Calculated properties

formula  space group  theory  remark  highest zone-center phonon [cm-1]
beta1-Cu3Al  Fm-3m  rev-vdW-DF2  without LO-TO splitting  284
Mg$_{2}$PtSn  P6$_{3}$/mmc  SevenNet-0 (machine-learned potential)  without LO-TO splitting  291